First-principles data

## Mn substituting for Al at the Σ3 (112)[1-10] symmetric tilt grain boundary in CsCl-type IrAl, most stable site, one solute atom per 0.88 nm²
r²SCAN results
d_min(Mn-Al) at the Mn solute: 2.58 angstrom
d_min(Mn-Ir) at the Mn solute: 2.62 angstrom
q_Bader of the Mn solute: 0.84 e
μ_Hirshfeld(Mn solute): 3.81 μB
manganese solute atomic volume from Voronoi analysis: 14.3 Å^3